| compound | space group | system | functional | surface energy [J/m²] |
|---|---|---|---|---|
| (010) LaRh₆In₅ surface | Cmmm, orthorhombic | 6.8 Å thin film | MACE-MPA-0 (machine-learned potential) | 1.1 |
| (110) YScRhPt surface | P4mm, tetragonal | 9.4 Å thin film | GGA-PBEsol | 1.3 |
| (100) Hf₃Al₂ surface | P4₂/mnm, tetragonal | 3.7 Å thin film | GGA-PBEsol | 2.2 |
| (010) InGa₂As₂Sb surface | Cm, monoclinic | 8.4 Å thin film | r2SCAN+D4 | 0.7 |